Compound & Space group & Theory & Result \\
\hline
Sr3Mg4Pt4 & Immm, No. 71 & r2SCAN & interband part of Im ε(ω) at a photon energy of 0.5 eV 57; interband part of Im ε(ω) at a photon energy of 0.75 eV 38; interband part of Im ε(ω) at a photon energy of 1 eV 24; interband part of Im ε(ω) at a photon energy of 1.25 eV 26; interband part of Im ε(ω) at a photon energy of 1.5 eV 23; interband part of Im ε(ω) at a photon energy of 2 eV 14 \\
Ba2PdAuBi2 & P-6m2 & r2SCAN+rVV10 & Bi 6s orbital occupancy per atom 1.8; centroid of the occupied Bi 6s PDOS (EF = 0) -10.59 eV; Bi 6p orbital occupancy per atom 4.2; centroid of the occupied Bi 6p PDOS (EF = 0) -1.90 eV \\
Mg3Al8 & C2/m, No. 12 & r2SCAN & density of states at the Fermi level 0.37 per eV per atom \\
LaYMg2 & P4/mmm & r2SCAN & d ln μ/d ln V of the magnetic moment μ 2.75; bulk modulus under hydrostatic loading 37.9 GPa \\